DFT results

compound & system & method & shortest bond from adsorbate N to surface Ir [Å] & C-N bond length within the adsorbate [Å] & N-N bond length within the adsorbate [Å] \\
\hline
(CH3)2NNH2 on Me-amd-precovered Ir(111) (2.5 Me-amd/nm²) & 1.61 nm² cell, Me-amd: N,N'-dimethylacetamidinate & rev-vdW-DF2 & 2.11 & 1.46 & 1.46 \\